pristine (110) facet of Nb, ordered monolayer of the carboxylic acid C13H26O2 (R-COOH → RCOO* + ½ H2, R = dodecyl), packing density 4.34 molecules/nm², 1 per supercell
functional: rev-vdW-DF2
remark: not checked against measurements
work function Φ of the uncoated substrate: 4.68 eV

pristine (111) facet of Al, ordered monolayer of the amine C10H6F17N (R-NH2 → RNH2*, R = 1H,1H,2H,2H-perfluorodecyl), packing density 2.9 molecules/nm², 1 per supercell
functional: r2SCAN+rVV10 on rev-vdW-DF2 geometries
remark: not checked against measurements
work function Φ of the uncoated substrate: 4.13 eV